formula, system, functional, remark, E_seg relative to the middle of the film (negative means favorable) [eV per Sr]
unsupported (110) slab of rutile TiO2 (space group P42/mnm) containing 6 cation layers, "2×1 cell, bare, 1 Sr and 1 V_O per 38 Å² cell with Sr substituted for Ti, dopants in the outermost cation layer", r2SCAN+rVV10, this method missed its lab check, -1.660
a free-standing (100) film of 7 cation layers cut from rock salt (Fm-3m) MgO, "3×3 cell, bare, doped with 1 Sr for Mg per 79 Å² cell, dopants in the second cation layer", one-shot HSE06 on r2SCAN+rVV10 orbitals and geometries, the same calculation in r2SCAN+rVV10 missed its lab check, -0.122
a free-standing (010) film of 6 cation layers cut from polar orthorhombic (Pca21) Hf0.5Zr0.5O2, "polar axis c, Hf and Zr in alternate planes, 2×1 cell, bare, doped with 1 Sr for Hf and 1 O vacancy per 53 Å² cell, dopants in the second cation layer", PBEsol on r2SCAN+rVV10 geometries, the same calculation in r2SCAN+rVV10 missed its lab check; includes a lasting rearrangement of the host with the dopants in the middle; includes a rearrangement of a face with the dopants in the middle, 0.167